{"compound": "clean W(110) compared with amorphous HfO₂ with an OH density of 6.7 nm⁻²", "system": "initial uptake of tetrakis(dimethylamido)hafnium after the inhibitor methanesulfonic acid (100 Pa; a full layer wherever it stays), precursor pressure at the surface 10 Pa", "method": "transition-state theory on r2SCAN+rVV10 (no better than guessing on published processes)", "remark": "this method missed its lab check on sticking probabilities; first steps on ideal surfaces, not a film's selectivity; one patch of a glass that a learned potential made; the limits are for a further step that takes 1 s or no time; this approach missed its lab check on selectivity; uptake on HfO2 is rough; uptake on W(110) is rough", "lower bound on the orders of magnitude by which uptake is faster on W(110) than on HfO₂ at 150 °C": -29.4, "lower bound on the orders of magnitude by which uptake is faster on W(110) than on HfO₂ at 250 °C": -23.7, "upper limit of log10 of the uptake rate on W(110) over that on HfO₂ at 150 °C": 1.8, "upper limit of log10 of the uptake rate on W(110) over that on HfO₂ at 250 °C": 1.6}